{"compound": "α-cristobalite SiO2(101) with 4.9 Q3 silanols (single Si-OH) per nm²", "system": "reaction O-H* + VO(OiPr)3 → O-VO(OiPr)2* + iPrOH (first ligand exchange), periodic surface cell, 1.63 nm²", "method": "RPBE//r²SCAN+rVV10", "remark": "not checked against measurements", "E_ads before reaction (negative = bound) [eV]": 0.33, "reaction energy after desorption of the gaseous product, relative to the separated reactants [eV]": -0.01, "reaction energy at the most stable site found, from separated reactants to separated products [eV]": -0.03, "reaction energy ΔE, separated reactants → adsorbed products (before desorption) [eV]": 0.79, "desorption energy of the gas-phase product [eV]": -0.80}
{"compound": "InGaZnO4 (amorphous, quench rate = 3 K/ps)", "system": "O atom (neighbours Ga at 1.84 Å (which has 4 O), Ga at 1.85 Å (4 O), Zn at 2.06 Å (5 O); H at 2.27 Å; 2.27 Å from the defect) at an O vacancy holding one H (charge -1; as H on metal; the missing O was bonded to 3 In; nearest metals In at 1.9 Å, In at 1.9 Å, In at 2.0 Å, Zn at 2.9 Å and Ga at 3.5 Å)", "method": "LAK on r²SCAN geometries", "remark": "such values missed their lab check; a learned potential made the glass; metals trap two of the electrons, and in HSE06 such forms are almost never as stable as charge +1; includes a lasting rearrangement of the glass", "¹⁷O C_Q [MHz]": -3.45, "quadrupolar asymmetry": 0.67}
{"compound": "otherwise H-terminated Si(110)", "system": "reaction SbH3(g) → SbH2* + H* (dissociative adsorption) at two bonded surface atoms (bare Si and bare Si), periodic surface cell, 1.25 nm²", "method": "rev-vdW-DF2//r²SCAN+rVV10", "remark": "not checked against measurements", "E_ads before reaction (negative = bound) [eV]": -0.50, "reaction energy relative to the separated reactants [eV]": -2.53}
{"compound": "BHF(a) → BF(a) + H(a) on the Mo(111) facet", "method": "RPBE//rev-vdW-DF2", "activation barrier relative to the adsorbed reactant [eV]": 0.14}
{"compound": "amorphous Al2O3 with 7.2 OH per nm²", "system": "surface Al atom (bonded to 5 O, and to S of the adsorbate; 2.0 Å below the adsorbate-free surface's top heavy atom) beside intact adsorbed MeSH, coverage 0.90 per nm²", "method": "r²SCAN ΔSCF on r²SCAN+rVV10 geometries", "remark": "its lab check passed, but had no case like this; one small patch, and a learned potential made the glass; the surface is metastable, as it has a lower form; its calibration, in a metal, may not carry over", "EB(Al 2p3/2) (adsorbate-free surface E_vac = 0, calibrated to one experimental line) [eV]": 79.82}
{"compound": "isolated neutral Lu–Ir diatomic system", "system": "lowest electronic state identified", "method": "scalar-relativistic r²SCAN", "energy of the next electron configuration found above the lowest at 1.6 Å separation [eV]": 0.83}
{"compound": "the reaction cyclo[SiSiSi]* → SiSiSi* on Ru(10-15)", "method": "rev-vdW-DF2", "remark": "this method missed its lab check; an adsorbate's atoms are at most weakly bonded to each other", "activation barrier relative to the adsorbed reactant [eV]": 0.97}
{"compound": "monoclinic HfO2", "space_group": "P21/c", "system": "Mg on Hf's site next to interstitial H, charge -1", "method": "r2SCAN meta-GGA", "atoms-in-molecules (AIM) charge of one oxygen atom 1.4 Å from the defect's center [e]": -1.38, "atoms-in-molecules (AIM) charge of one oxygen atom 1.6 Å from the defect's center [e]": -1.34, "atoms-in-molecules (AIM) charge of one oxygen atom 2.2 Å from the defect's center [e]": -1.31, "atoms-in-molecules (AIM) charge of one oxygen atom 2.5 Å from the defect's center [e]": -1.37, "atoms-in-molecules (AIM) charge of one oxygen atom 2.6 Å from the defect's center [e]": -1.35, "atoms-in-molecules (AIM) charge of one oxygen atom 2.9 Å from the defect's center [e]": -1.39}